Computed values

| crystal | symmetry | case | functional | remark | result |
|---|---|---|---|---|---|
| Nb2W2Ge3Si5 | Pmm2 | - | WC | - | electronic density of states near the Fermi level (within about 0.4 eV) 0.277 states/eV per atom |
| orthorhombic V2WNbS8 | Imm2 | - | DFT-r2SCAN | - | electronic density of states near the Fermi level (within about 0.4 eV) 0.325 states/eV per atom; spin polarization around the Fermi energy -8.70 %; max. atomic spin moment ms 0.991 μB |
| orthorhombic Ag2K3F7 | Ccce | point defect Cu_Ag, 1 out of 4 | DFT-HSE06 | doubtful: the cells may be in different spin or electronic states, so their differences needn't come from the stated change | electronic density of states near the Fermi level (within about 0.4 eV) 0.060 states/eV per atom |
| rhombohedral SnZn8Au6 | R-3 | point defect Sn_i^×, cell size N_atoms = 30 | DFT-r2SCAN | - | electronic density of states near the Fermi level (within about 0.4 eV) 0.225 states/eV per atom |
| β-WB | Cmcm | C substituting for B, 1 in 14 | DFT-r2SCAN | - | electronic density of states near the Fermi level (within about 0.4 eV) 0.369 states/eV per atom |
| cubic Co4TaZr | F-43m | point defect V_Zr^×, cell size N_atoms = 24 | DFT-r2SCAN | - | electronic density of states near the Fermi level (within about 0.4 eV) 1.036 states/eV per atom; spin polarization around the Fermi energy -26.32 %; max. atomic spin moment ms 1.785 μB |
| rhombohedral silver indium selenide (AgInSe2) | R-3m | point defect Cd_In, 1 out of 7 | DFT-PBEsol | - | electronic density of states near the Fermi level (within about 0.4 eV) 0.390 states/eV per atom |
| hexagonal Sc4GeN3 | P63/mmc | - | DFT-r2SCAN | - | electronic density of states near the Fermi level (within about 0.4 eV) 0.181 states/eV per atom |